compound, system, theory, remark, total net Bader charge summed over the adsorbate atoms [e], change in surface work function after adsorption [eV], top harmonic vibrational frequency of the adsorbed species [1/cm]
TiF4 adsorbed on Al-terminated γ-TiAl(110) precovered with 17.5 F per nm², simulation cell of 1.37 nm² in the surface plane, rev-vdW-DF2, the surface itself rearranges; the layer rearranges into a lower form than its reference; an adsorbed state may be short-lived; the layer has a lower arrangement that the search missed; the search may have missed a lower arrangement of the layer; may include a further rebuilding of the surface, -0.01, 0.11, 772